According to DFT (PBEsol), cubic Bi₃Rh₃O₁₁ (bismuth rhodium oxide) [Pn-3] (remark: the magnetic order is undecided) has a maximum atomic magnetic moment μ_max of 0.16 μB, a magnetic polarization J of 0.06 T, a Fermi-level spin polarization magnitude of 46 % and an energy change from FM to the most stable non-FM ordering of 0.0 meV per magnetic atom.
According to r2SCAN meta-GGA, monoclinic Bi₂FeScO₆ (bismuth iron scandium oxide) [P2₁] has a maximum atomic magnetic moment μ_max of 3.80 μB, a magnetic polarization J of 0.00 T and an energy change from FM to the most stable non-FM ordering of -51 meV per magnetic atom.
At the r2SCAN+rVV10 level, LiNi2Al [Fm-3m] shows a maximum atomic magnetic moment μ_max of 0.19 μB, a magnetic polarization J of 0.08 T, a Fermi-level spin polarization magnitude of 40 % and an energy change from FM to the most stable non-FM ordering of 5 meV per magnetic atom.
According to DFT (PBEsol), hexagonal hafnium phosphide (HfP) [P-6m2] has a maximum atomic magnetic moment μ_max of 0.12 μB, a magnetic polarization J of 0.11 T and a Fermi-level spin polarization magnitude of 2 %.
According to r2SCAN+U, orthorhombic Ba₂CuO₃ (barium copper oxide) [Immm] has a maximum atomic magnetic moment μ_max of 0.50 μB and a magnetic polarization J of 0.00 T.
At the r2SCAN+U level, tetragonal Nb₂VO₆ (niobium vanadium oxide) [P4₂/mnm] shows a maximum atomic magnetic moment μ_max of 2.04 μB, a magnetic polarization J of 0.00 T and an energy change from FM to the most stable non-FM ordering of -13 meV per magnetic atom.
According to r2SCAN+U, rhombohedral CaCu₃V₄O₁₂ (calcium copper vanadium oxide) [R-3] has a maximum atomic magnetic moment μ_max of 0.77 μB, a magnetic polarization J of 0.06 T and a Fermi-level spin polarization magnitude of 100 %.
At the r2SCAN+U level, orthorhombic Ta₂Ti₂MgCu₂O₁₂ [Pnnn] shows a maximum atomic magnetic moment μ_max of 0.69 μB, a magnetic polarization J of 0.00 T and an energy change from FM to the most stable non-FM ordering of -5 meV per magnetic atom.
At the r2SCAN meta-GGA level, rhombohedral intermetallic Fe₃Co₂Ir₃ [R-3m] shows a maximum atomic magnetic moment μ_max of 3.28 μB, a magnetic polarization J of 1.84 T, a Fermi-level spin polarization magnitude of 70 % and an energy change from FM to the most stable non-FM ordering of 76 meV per magnetic atom.
At the HSE06 hybrid DFT level, calcite-type iron borate shows a maximum atomic magnetic moment μ_max of 4.10 μB, a magnetic polarization J of 0.00 T and an energy change from FM to the most stable non-FM ordering of -101 meV per magnetic atom. Measurements on FeBO3 (R-3c) find an ordered moment of 4.7 μB (for Fe, 77 K) and a saturation magnetisation of 0.0115 T (300 K).
According to r2SCANh, monoclinic MnPd₂F₆ (manganese palladium fluoride) [C2/m] has a maximum atomic magnetic moment μ_max of 4.18 μB, a magnetic polarization J of 0.00 T and an energy change from FM to the most stable non-FM ordering of -52 meV per magnetic atom.
At the r2SCAN+U level, monoclinic Nb₆V₃O₁₁ (niobium vanadium oxide) [C2/m] shows a maximum atomic magnetic moment μ_max of 2.16 μB, a magnetic polarization J of 0.00 T and an energy change from FM to the most stable non-FM ordering of -175 meV per magnetic atom.
According to r2SCAN meta-GGA, cubic intermetallic HfNbV₄ [F-43m] (remark: the magnetic order is undecided) has a maximum atomic magnetic moment μ_max of 0.26 μB, a magnetic polarization J of 0.23 T, a Fermi-level spin polarization magnitude of 42 % and an energy change from FM to the most stable non-FM ordering of 0.3 meV per magnetic atom.
At the r2SCAN+U level, monoclinic Al₂CrV₃O₁₂ (aluminum chromium vanadium oxide) [C2/m] (remark: the magnetic order is undecided) shows a maximum atomic magnetic moment μ_max of 2.28 μB, a magnetic polarization J of 0.18 T and an energy change from FM to the most stable non-FM ordering of -0.1 meV per magnetic atom.
At the r2SCAN meta-GGA level, tetragonal Sc₂CuN (scandium copper nitride) [P4/nmm] (remark: the magnetic order is undecided) shows a maximum atomic magnetic moment μ_max of 0.29 μB, a magnetic polarization J of 0.05 T, a Fermi-level spin polarization magnitude of 42 % and an energy change from FM to the most stable non-FM ordering of 0.0 meV per magnetic atom.
At the r2SCAN+U level, orthorhombic Sr₄CrV₃O₁₂ (strontium chromium vanadium oxide) [Cmmm] shows a maximum atomic magnetic moment μ_max of 2.26 μB, a magnetic polarization J of 0.00 T and an energy change from FM to the most stable non-FM ordering of -35 meV per magnetic atom.